Computed values

Q: What does r2SCAN meta-GGA give for interstitial N next to interstitial N in GaN (charge +2, Cs symmetry, local vibrational mode: the 6th highest of 8 found about its light atoms, mostly of atoms other than the defect's N and N, in a phonon gap) (remark: the defect has a further local mode, which wasn't calculated)?
A: The mode kinetic energy fraction on N at 1.36 Å from the defect's N is 0.40, the mode kinetic energy fraction on N at 1.34 Å from the defect's N is 0.39, the E_kin(atom)/E_kin(mode) for the other of the two N atoms in the defect is 0.05, the fraction of the mode's kinetic energy on one of the two N atoms of the defect is 0.04 and the fraction of the mode's kinetic energy on a Ga atom 1.90 Å from the defect's N atom is 0.03.

Task: estimate the r2SCAN meta-GGA result for B at an interstitial site in Si (charge -1, C1 but nearly Cs symmetry, local vibrational mode: the 3rd highest of 3) (remark: less sure, as it changed much in a smaller cell).
Answer: fraction of the mode's kinetic energy on a Si atom 2.06 Å from the defect's B atom 0.04

Task: estimate the r2SCAN meta-GGA result for a B dopant on a Si site next to a F dopant on an O site in α-quartz SiO2 (charge 0, C1 symmetry, local vibrational mode: the 3rd highest of 5, in a phonon gap).
Answer: KE(O)/KE(mode) for O at 1.37 Å from defect B (maximum over 3 such atoms) 0.26, normalised kinetic energy distribution (KED) weight of the Si atom contributing more to the mode out of 2 nearby 0.24, kinetic energy distribution (KED) fraction for the B atom in the defect 0.17, fraction of the mode's kinetic energy on an O atom 1.37 Å from the defect's B (2nd largest fraction among 3 such atoms) 0.09, squared amplitude of the normalized mass-weighted eigenvector on a nearby Si atom (smaller value of 2 such atoms) 0.08 and mode kinetic energy fraction on O at 1.37 Å from the defect B atom (3rd highest value among 3 such neighbors) 0.06

Task: estimate the r2SCAN meta-GGA result for a N dopant on an O site next to a vacancy on the In sublattice in InGaZnO4 (P2/m) (Ga and Zn ordered in rows, charge +2, C1 symmetry, local vibrational mode: the 3rd highest of 3).
Answer: normalized kinetic energy distribution (KED) weight in the mode for a neighboring O atom 1.26 Å away from the defect's N 0.43, normalized kinetic energy distribution (KED) weight in the mode for a neighboring O atom 1.27 Å away from the defect's N 0.41 and kinetic energy distribution (KED) fraction for the N atom in the defect 0.16

Q: What does r2SCAN meta-GGA give for N on Ge's site next to P on Ge's site in diamond-cubic Ge (Fd-3m) (at the measured lattice, charge 0, C3v symmetry, local vibrational mode: the 3rd highest of 3)?
A: The kinetic energy distribution (KED) fraction for the P atom in the defect is 0.16, the maximum kinetic energy distribution (KED) fraction among the 3 germanium atoms 2.37 Å from the defect's phosphorus is 0.07, the fraction of the mode's kinetic energy on a Ge atom 2.37 Å from the defect's P atom (2nd largest fraction among 3 such atoms) is 0.07, the fraction of the mode's kinetic energy on a Ge atom 2.37 Å from the defect's P atom (3rd largest fraction among 3 such atoms) is 0.07 and the kinetic energy distribution (KED) fraction for the N atom in the defect is 0.03.

Q: What does r2SCAN meta-GGA give for a Si dopant on a Ga site next to H at an interstitial site in β-Ga2O3 (C2/m) (charge 0, at a 4-fold site of Ga, C1 symmetry, local vibrational mode: the 3rd highest of 5, a bend or wag of H across its bonds to Si and Ga)?
A: The kinetic energy distribution (KED) fraction for the H atom in the defect is 0.93, the normalized kinetic energy distribution (KED) weight in the mode for a neighboring O atom 1.70 Å away from the defect's Si is 0.03 and the normalized kinetic energy distribution (KED) weight in the mode for a neighboring O atom 1.73 Å away from the defect's Si is 0.02.

Q: What does r2SCAN meta-GGA give for a Si-on-C antisite defect next to H at an interstitial site in 4H-SiC (4H polytype, charge +1, Cs symmetry, local vibrational mode: the 2nd highest of 3)?
A: The kinetic energy distribution (KED) fraction for the H atom in the defect is 0.82, the fraction of the mode's kinetic energy on a Si atom 1.77 Å from the defect's H atom is 0.04, the fraction of the mode's kinetic energy on a Si atom 1.48 Å from the defect's H atom is 0.04, the fraction of the mode's kinetic energy on a Si atom 1.81 Å from the defect's H atom is 0.03 and the angle of the mode eigenvector to the crystallographic c axis at the defect's hydrogen atom is 89 degrees.

Q: What does r2SCAN meta-GGA give for F at an interstitial site next to H at an interstitial site in monoclinic ZrO2 (P2_1/c) (charge 0, C1 symmetry, local vibrational mode: the 2nd highest of 2, a bend or wag of H across its bond to O) (remark: the structure may be metastable in r2SCAN)?
A: The kinetic energy distribution (KED) fraction for the H atom in the defect is 0.83 and the normalized kinetic energy distribution (KED) weight in the mode for a neighboring O atom 0.97 Å away from the defect's H is 0.10.

Q: What does r2SCAN meta-GGA give for a Ta dopant on a Hf site next to H at an interstitial site in HfZrO4 (Pc) (polar orthorhombic phase, Hf and Zr in alternate (001) planes, charge -2, C1 symmetry, local vibrational mode: the 2nd highest of 3)?
A: The kinetic energy distribution (KED) fraction for the H atom in the defect is 0.96.

Task: estimate the r2SCAN meta-GGA result for a vacancy on the N sublattice next to H at an interstitial site in AlN (charge +2, C3v symmetry, local vibrational mode: the only one, 2-fold degenerate) (remark: the H fills the vacancy).
Answer: kinetic energy distribution (KED) fraction for the H atom in the defect 0.78

Q: What does r2SCAN meta-GGA give for a Sn dopant on a Hf site next to interstitial O in monoclinic HfO2 (charge +2, C1 symmetry, local vibrational mode: the only one) (remark: may lie within the host's longitudinal optical band)?
A: The kinetic energy distribution (KED) fraction for the O atom in the defect is 0.48, the mode kinetic energy fraction on O at 1.45 Å from the defect's O is 0.34 and the mode kinetic energy fraction on O at 1.51 Å from the defect's O is 0.14.

Q: What does r2SCAN meta-GGA give for P on In's site in bixbyite In2O3 (Ia-3) (charge +2, C2 symmetry, local vibrational mode: the 2nd highest of 4)?
A: The kinetic energy distribution (KED) fraction for the P atom in the defect is 0.43, the fraction of the mode's kinetic energy on an O atom 1.59 Å from the defect's P (larger fraction of 2 such atoms) is 0.14, the fraction of the mode's kinetic energy on an O atom 1.59 Å from the defect's P (smaller fraction of 2 such atoms) is 0.14, the fraction of the mode's kinetic energy on an O atom 1.56 Å from the defect's P (larger fraction of 2 such atoms) is 0.12, the fraction of the mode's kinetic energy on an O atom 1.56 Å from the defect's P (smaller fraction of 2 such atoms) is 0.12 and the vibration angle of the defect's P atom from a ⟨100⟩ direction is 0 degrees.

Q: What does r2SCAN meta-GGA give for a Ge dopant on a Si site next to H at an interstitial site in β-Si3N4 (charge +1, C1 symmetry, local vibrational mode: the 2nd highest of 4, a bend or wag of H across its bond to N)?
A: The kinetic energy distribution (KED) fraction for the H atom in the defect is 0.93, the normalized kinetic energy distribution (KED) weight in the mode for a neighboring N atom 1.07 Å away from the defect's H is 0.04 and the angle of the mode eigenvector to the crystallographic c axis at the defect's hydrogen atom is 90 degrees.

Q: What does r2SCAN meta-GGA give for a Si dopant on a B site next to H at an interstitial site in h-BN (at the measured lattice, charge 0, C3v symmetry, local vibrational mode: the only one, mainly a stretch of Si-H)?
A: The kinetic energy distribution (KED) fraction for the H atom in the defect is 0.97, the fraction of the mode's kinetic energy on a Si atom 1.44 Å from the defect's H atom is 0.03 and the angle of the mode eigenvector to the crystallographic c axis at the defect's hydrogen atom is 1 degrees.

Q: What does r2SCAN meta-GGA give for H at an interstitial site in tungstenite (WS2) (P6_3/mmc) (2H polytype, at the measured lattice, charge -1, Cs symmetry, local vibrational mode: the highest of 4, mainly a stretch of S-H)?
A: The kinetic energy distribution (KED) fraction for the H atom in the defect is 0.98 and the angle of the mode eigenvector to the crystallographic c axis at the defect's hydrogen atom is 50 degrees.

Task: estimate the r2SCAN meta-GGA result for a Ca dopant on an Al site next to H at an interstitial site in α-Al2O3 (charge 0, C1 symmetry, local vibrational mode: the highest of 2, mainly a stretch of O-H).
Answer: kinetic energy distribution (KED) fraction for the H atom in the defect 0.94, normalized kinetic energy distribution (KED) weight in the mode for a neighboring O atom 0.98 Å away from the defect's H 0.06 and angle of the mode eigenvector to the crystallographic c axis at the defect's hydrogen atom 39 degrees

Task: estimate the r2SCAN meta-GGA result for O on Se's site next to a vacancy of W in 2H-WSe2 (P63/mmc) (2H polytype, at the measured lattice, charge 0, Cs symmetry, local vibrational mode: the 3rd highest of 4) (remark: the ground state's spin is unsure; may lie within the host's longitudinal optical band).
Answer: kinetic energy distribution (KED) fraction for the O atom in the defect 0.83, fractional contribution to the mode kinetic energy from a Se atom in the neighbourhood of the defect 0.06, fraction of the mode's kinetic energy on a W atom 1.96 Å from the defect's O atom 0.03, fraction of the mode's kinetic energy on a W atom 1.95 Å from the defect's O atom 0.03 and angle of the mode eigenvector to the crystallographic c axis at the defect's oxygen atom 56 degrees

Q: What does r2SCAN meta-GGA give for an As-on-Ga antisite defect next to a Be dopant on a Ga site in GaAs (charge -1, Cs symmetry, local vibrational mode: the 3rd highest of 3) (remark: less sure, as it changed much in a smaller cell)?
A: The kinetic energy distribution (KED) fraction for the Be atom in the defect is 0.93, the normalized kinetic energy distribution (KED) weight in the mode for a neighboring As atom 2.27 Å away from the defect's Be is 0.04, the normalized kinetic energy distribution (KED) weight in the mode for a neighboring As atom 2.28 Å away from the defect's Be is 0.02 and the vibration angle of the defect's Be atom from a ⟨110⟩ direction is 12 degrees.

Q: What does r2SCAN meta-GGA give for a vacancy on the O sublattice next to H at an interstitial site in HfSiO4 (I4_1/amd) (charge +1, Cs symmetry, local vibrational mode: the 2nd highest of 2, a bend or wag of H across its bond to Si, in a phonon gap) (remark: the H fills the vacancy)?
A: The kinetic energy distribution (KED) fraction for the H atom in the defect is 0.88, the fraction of the mode's kinetic energy on a Si atom 1.52 Å from the defect's H atom is 0.03 and the angle of the mode eigenvector to the crystallographic c axis at the defect's hydrogen atom is 90 degrees.